Simulation summary

compound  symmetry  case  method  remark  result
β-gallium(III) oxide  C2/m  interstitial Ti atom, at the lowest point of the migration energy curve  GGA-PBEsol  a rival form or path lies close; not checked against measurements  Ω_rel for q = +4 with EF at the valence-band maximum 14.2 Å3; Ω_rel for q = +4 with EF at the conduction-band minimum 43.5 Å3
rock-salt magnesium oxide  -  substitutional B impurity at the Mg site neighboring an interstitial H atom, global-minimum configuration found for each charge state  HSE  not checked against measurements  Ω_rel for q = +2 with EF at the valence-band maximum 7.1 Å3; Ω_rel for q = +2 with EF at the conduction-band minimum 27.7 Å3; minimum dE_f/dε over defect orientations for biaxial tensile strain in the (001) plane, q = +2, EF at the VBM -124 meV/%; maximum dE_f/dε over defect orientations for biaxial tensile strain in the (001) plane, q = +2, EF at the VBM -89 meV/%; dE_f/dε for uniaxial stress ∥ [110] (ε > 0 in tension, q = +2, EF = E_VBM, min. over orientations) -83 meV/%; strain coefficient of the formation energy (tension positive) for uniaxial loading along [110] with free lateral relaxation, most positive over orientations, charge +2, Fermi level at EV -1 meV/%
Al3Ni2  P-3m1  substitutional Ti impurity at the Al site, Al 2d site  r²SCAN  -  relaxation volume V_rel calculated with a supercell of 180 lattice sites 3.3 Å3; shortest defect–Ni distance 2.44 Å; Bader net charge of the titanium atom forming the defect 1.39 e
titanium disilicide  Fddd  substitutional F impurity at the Si site, cell axes in order of increasing length a, b, c  r²SCAN  -  relaxation volume V_rel calculated with a supercell of 192 lattice sites 2.3 Å3; shortest defect–Ti distance 2.05 Å; Δr(F), displacement of the defect atom from the site centre 0.55 Å; Bader net charge of the fluorine atom forming the defect -0.81 e